{"compound": "Ti3Ru8Al5 intermetallic", "space_group": "I4mm, tetragonal", "system": "Vac_Ru^{0} defect (site 4 of 4), 32-atom cell, from the pure elements", "method": "PBEsol", "formation energy [eV]": 1.96}